First-principles data

1. rhombohedral AlBiO3 (R3m, no. 160), under 2.5 GPa: DFT (PBE) ΔH relative to R3c 8.740 meV atom⁻¹
2. cubic BiO3Sc (Pm-3m, no. 221), under 5 GPa: DFT (PBEsol) ΔH relative to R3c 306.0 meV atom⁻¹